Computed values

At the r²SCAN level, NiAs-type CuSn (-0.5% uniaxial strain parallel to [0001]) shows a softest optical mode frequency at q = 0 (negative if unstable) of 110.2 1/cm.